First-principles data

Ni in an interstitial position in CoB (space group Pnma) was studied in DFT-r2SCAN, where its change of the cell's net moment with one Ni atom added equals 1.22 μB.